AgVO3 (space group C2/m, monoclinic), at the lattice parameters of AgTaO3 by PBE0 → calculated minimum direct energy gap 3.632 eV, median optical excitation energy 7.401 eV
Sb4SSe3Te2 (space group R3m, rhombohedral), (0001)-plane biaxial strain: -3%, cell clamped out of plane by HSE06+D3 → calculated minimum direct energy gap 0.590 eV, directionally averaged hole effective mass (harmonic mean) 0.394 m_0, elastic strain energy 18.77 meV atom⁻¹, direction-averaged in-plane stress σip (positive for tension) -3.740 GPa
SrLiSb (space group P6_3/mmc, hexagonal) by HSE06 → calculated minimum direct energy gap 1.806 eV, directionally averaged hole effective mass (harmonic mean) 0.221 m_0, arithmetic mean of the Voigt and Reuss shear moduli 29.27 GPa, polycrystalline Young's modulus (Hill) 68.82 GPa, elastic stiffness c11 83.73 GPa, elastic stiffness c12 14.87 GPa
NaBBr4 (space group Cmcm, orthorhombic) by r²SCAN → calculated minimum direct energy gap 4.870 eV
Be2Cd3Se4Te (space group Imm2, orthorhombic) by HSE06 → calculated minimum direct energy gap 1.501 eV
Ba3Hf2O7 (space group I4/mmm, tetragonal) by GGA-PBEsol → calculated minimum direct energy gap 3.631 eV
R-Nb2O5 (space group C2/m) by GGA-PBEsol → calculated minimum direct energy gap 2.863 eV [lab value: Nb2O5 (orthorhombic, Pbam): band gap = 3.5 eV]
KLiTlSb (space group R3m, rhombohedral) by HSE06 → calculated minimum direct energy gap 1.321 eV, directionally averaged hole effective mass (harmonic mean) 0.399 m_0